First-principles data

RbGaBiH in #156, Te_Bi, with 11.1% tellurium by DFT-r2SCAN → lattice constant a 4.556 Å, lattice constant c 6.240 Å, change in volume per atom 0.751 %
HfZrTaS6, P_S (next to 1 Hf and 2 Zr) in a sheet, substituted fraction x = 1/18 by DFT-r2SCAN → lattice constant a 3.568 Å, lattice constant b 18.66 Å, height between the outermost atoms 3.042 Å, mean distance from the doped site to its 3 nearest neighbours 2.515 Å, change in area per atom 0.828 %
Sr2Zn3InAl4 in #21, Ga_Zn (4-fold site), substituted fraction x = 1/9 by DFT-r2SCAN → lattice constant a 6.190 Å, lattice constant b 6.202 Å, lattice constant c 11.27 Å, mean distance from the doped site to its 4 nearest neighbours 2.750 Å, change in volume per atom 0.374 %
WAlO4 in #65, Te_W, substituted fraction x = 1/4 by DFT-r2SCAN → lattice constant a 6.358 Å, lattice constant b 6.563 Å, lattice constant c 2.943 Å, mean distance from the doped site to its 6 nearest neighbours 2.061 Å, change in volume per atom 2.990 %
calcite-type AlBO3, Ni_Al, substituted fraction x = 1/8 by DFT-r2SCAN → lattice constant a 4.482 Å, lattice constant c 13.77 Å, mean distance from the doped site to its 6 nearest neighbours 1.993 Å, change in volume per atom 1.034 %
LuSi2TaO8 in #119 by DFT-HSE06 → lattice constant a 6.623 Å, lattice constant c 5.910 Å
MgHf2Pd9 in #123, Li_Pd (site 2 of 4), substituted fraction x = 1/18 by DFT-r2SCAN → lattice constant a 3.952 Å, lattice constant c 11.99 Å, mean distance from the doped site to its 12 nearest neighbours 2.821 Å, change in volume per atom -0.122 %
M-type YTaO4, Sc_Ta, substituted fraction x = 1/4 by DFT-r2SCAN → lattice constant a 7.019 Å, lattice constant b 10.95 Å, lattice constant c 5.128 Å, mean distance from the doped site to its 4 nearest neighbours 2.059 Å, change in volume per atom 0.852 %
TaWGe in #157, Nb_Ta, substituted fraction x = 1/9 by DFT-r2SCAN → lattice constant a 7.052 Å, lattice constant c 3.331 Å, mean distance from the doped site to its 13 nearest neighbours 2.937 Å, change in volume per atom 0.089 %
Ti3Se in P1, Te substituting for Se, 1 in 8 by DFT-r2SCAN → lattice constant a 5.060 Å, lattice constant b 7.649 Å, lattice constant c 7.643 Å, mean distance from the doped site to its 9 nearest neighbours 2.739 Å, change in volume per atom 1.685 %
MnCoGe in #189 by DFT-PBEsol → lattice constant a 6.088 Å, lattice constant c 3.494 Å, density 8.282 g/cm³, mean distance to the nearest neighbour 2.388 Å, shortest distance between two atoms 2.314 Å
ZrNi2Si2 in #139, Co_Ni, substituted fraction x = 1/10 by DFT-r2SCAN → lattice constant a 3.746 Å, lattice constant c 9.664 Å, mean distance from the doped site to its 4 nearest neighbours 2.255 Å, change in volume per atom 0.001 %
ScZr4In in #12, Nb_Sc, substituted fraction x = 1/6 by DFT-r2SCAN → lattice constant a 4.419 Å, lattice constant b 14.10 Å, lattice constant c 4.382 Å, mean distance from the doped site to its 12 nearest neighbours 3.156 Å, change in volume per atom -1.217 %
ordered FeGa0.25Al0.75 in #47 by DFT-PBEsol → lattice constant a 2.853 Å, lattice constant b 4.021 Å, lattice constant c 8.049 Å, density 6.726 g/cm³, mean distance to the nearest neighbour 2.447 Å, mean distance from Ga to its 8 nearest neighbours 2.455 Å
TiO in #189, Zn_Ti (6-fold site), substituted fraction x = 1/18 by DFT-r2SCAN → lattice constant a 4.989 Å, lattice constant c 2.868 Å, mean distance from the doped site to its 6 nearest neighbours 2.133 Å, change in volume per atom 0.450 %
Na2AgPbCl6 in #146, Ca_Na (site 1 of 2), substituted fraction x = 1/8 by DFT-r2SCAN → lattice constant a 6.938 Å, lattice constant c 19.03 Å, mean distance from the doped site to its 6 nearest neighbours 2.752 Å, change in volume per atom 1.196 %